First-principles data

| Compound | Case | Theory | Remark | Result |
|---|---|---|---|---|
| free-standing (111) slab of nonpolar orthorhombic (Pbcn) ZrO₂ with 5 cation layers | O exchanged for NH on both surfaces at 2 per 48 Å² each, indexed to lattice parameters 5.0, 5.6 and 5.2 Å | LDA on r²SCAN+rVV10 geometries | not checked against measurements | energy of the crystal that it was cut from relative to the bulk monoclinic (P21/c) phase 198.1 meV per cation |
| MoO(C₂H₅)Cl₃* → MoOCl₃* + C₂H₅* on Mo(110) | - | r²SCAN+rVV10//rev-vdW-DF2 | the same calculation in rev-vdW-DF2 missed its lab check; only an estimate, as no saddle converged | activation barrier from the adsorbed reactant 0.26 eV |
| hydrogenated amorphous silicon carbide (SiC:H) with 42% H (modelled as Si40C44H60) | one He atom, at one cell's lowest site, centred 2.31 Å from the nearest atom of the undisturbed glass, closest contact He to H 2.35 Å | r²SCAN+rVV10 | not checked against measurements; the glass is a bond-switching model | solution energy (from the free gas, negative if bound) 0.00 eV; zero-point correction to the solution energy 0.02 eV |
| bare Si(100), with buckled dimers (p(2×2)) | surface Si atom (bonded to 3 Si, and to F of the adsorbate; 0.3 Å below the adsorbate-free surface's top heavy atom; one of 2 alike) beside reacted F2 (split into 2 × F (on Si)), coverage 0.85 per nm² | HSE06 ΔSCF on r²SCAN+rVV10 geometries | other products may be lower | core-level Si 2p3/2 binding energy (from the vacuum level of the adsorbate-free surface, calibrated to one measured line) 105.31 eV; core-level Si 2p3/2 binding-energy shift (relative to the substrate's own line) 1.02 eV |
| gaseous BBr3(OMe2)⁺ | doublet, cation of: tribromo(dimethyl ether)boron | ωB97X-D3(BJ) | - | highest Hirshfeld spin population on one Br atom 0.49; Hirshfeld spin population on the dimethyl ether ligand 0.01 |
| gas-phase bond fission of C₂H₃ yielding C₂H₂ + H | parent molecule: vinyl radical | B2GP-PLYP-D3(BJ)//ωB97X-D3(BJ) | not checked against measurements | bond dissociation energy at 0 K 1.45 eV |
| monoclinic (P21/c) Hf0.5Zr0.5O2 with Sm on 6.25% of the cation sites and compensating vacancies on 1.56% of the O sites | stress-free, one quasi-random Hf15Zr15Sm2O63 cell | DFT-LDA | not checked against measurements | energy relative to the polar Pca21 phase -26.2 meV per formula unit |
| rutile TiO₂ with 1 Ti replaced by Y and 1 interstitial lithium in a supercell of 8 formula units | space group P1, lowest-energy configuration sampled, fully relaxed at zero pressure, a ≤ b in the parent rutile frame | r²SCAN+rVV10 | not checked against measurements | lattice constant a 4.702 Å; lattice constant b 4.844 Å; lattice constant c 2.998 Å; volume per formula unit 34.05 Å³; largest deviation of a cell angle from 90° 4.0 degrees |